When Co growth on Co(0001) by thermal ALD, half-cycle A: Co(CO)3(NO), half-cycle B: (CH3)2NNH2 (doses: 10 Pa for 2 s then 100 Pa for 10 s, with 5 s purges) is calculated with a mean-field microkinetic model on optB88-vdW//rev-vdW-DF2 (worse than guessing on published processes) (remark: this model missed its lab check; the model has no sink for the precursor's carbon, so any that stays limits growth; self-limited growth, with solid CoN (which is unstable to its elements at 300 °C, and so stands for an impure film) favoured), the net Co growth per cycle at 200 °C is 0.35 atoms/nm².